[r²SCAN] GST225 in Cm, neutral Ge vacancy (VGe) (site 1 of 2), cell size N_atoms = 36: calculated gap between filled and empty levels = 0.000 eV
[optB88-vdW] strontium calcium zinc nitride (SrCaZnN2) in Cmcm: highest zone-centre vibration of the computed cell = 645.6 cm⁻¹, energy of mixing from Ca2ZnN2 and Sr2ZnN2 in the I4/mmm structure = 26.63 meV/atom
[GGA-PBEsol] caesium triiodide(001) in Pnma, thickness t = 10.5 Å (remark: doubtful: it includes the strain energy of another functional's geometry): surface energy = 0.11 J/m²
[r²SCAN] ordered YPtSn0.25Ge0.75 in P-43m (remark: doubtful: the cell and its end members may not have kept one structure): energy of mixing from YPtSn and YPtGe in the F-43m structure = 10.36 meV/atom
[MACE-MPA-0 (machine-learned potential)] barium titanium niobium oxide (Ba2TiNbO6) in P4/mmm: shear modulus (Hill average) = 85.83 GPa, Young's modulus (Hill average) = 217.6 GPa, elastic constant C11 = 271.9 GPa, elastic constant C12 = 94.05 GPa, elastic constant C13 = 97.68 GPa, elastic constant C33 = 279.5 GPa
[r2SCAN+D4] ordered Hg0.5Mg0.5Se0.5Te0.5(11-20) in R3m, thickness t = 13.5 Å (remark: doubtful: it includes the strain energy of another functional's geometry): surface energy = 0.33 J/m²
[GGA-PBE] magnesium titanium oxide (Mg2Ti3O8) in P63mc, neutral Mg vacancy (VMg) (6-fold site), cell size N_atoms = 26: net spin moment of the cell = 2.001 μB, largest spin moment on one atom = 0.176 μB
[PET-MAD-S 1.6 (machine-learned potential)] ordered Hg0.5Zn0.5Se0.5Te0.5 in Cm: volume = 28.9 Å³ per atom
[PET-OMat-S (machine-learned potential)] ordered Al0.5Ga0.5N in P-4m2: formation energy = -0.98 eV per atom
[r²SCAN] ordered Zn0.25Cd0.75S in P-43m, neutral Cd self-interstitial (Cd(i)), cell size N_atoms = 32: largest shift of a host atom = 0.207 Å
[LDA] Sn3PbSSe2Te in Pmmm: calculated band gap = 0.00 eV
[GGA-PBE] 2H-CuScO2 in P63/mmc, (11-20) surface, 6.4 Å film: ionization potential = 4.33 eV
[r²SCAN] yttrium scandium aluminum nitride (YScAl2N4) in I-4m2 (remark: doubtful: it includes the strain energy of another functional's geometry): energy of mixing from YSc3N4 and YAl3N4 in the I4/mmm structure = 11.18 meV/atom
[GGA-PBE] PbCdSSe(11-20) in R3m, thickness t = 8.3 Å (remark: doubtful: it includes the strain energy of another functional's geometry): surface energy = 0.21 J/m²
[PBE+D3(BJ)] 3R-niobium(IV) sulfide in R3m, 2D form, 1L nanosheet: formation energy = -1.08 eV per atom
[PBE+D3(BJ)] BiSbSeTe2 in P21/m: lattice constant a = 7.346 Å, lattice constant b = 4.237 Å, lattice constant c = 10.13 Å, density = 7.214 g/cm³, mean distance to the nearest neighbour = 2.984 Å, β of the conventional cell = 103.9 °